DFT results

According to r2SCAN on HSE06 geometries, a W–Al defect pair (WHf–AlZr) in HfZrO4 [Pc] (polar orthorhombic phase, Hf and Zr in alternate (001) planes, charge 0, spin 1/2, about C1 symmetry, nucleus: W with 7 O at 1.91 to 2.25 Å, part of the defect and with the most spin) (remark: transition-metal guests' couplings missed their lab check; the orbital term is left out, and may be large; the isotropic part lacks core polarization; in a test radical the isotropic part was over 25% off the all-electron value) has an anisotropic ¹⁸³W hyperfine coupling constant b (A∥ = a + 2b) of -30.3 MHz.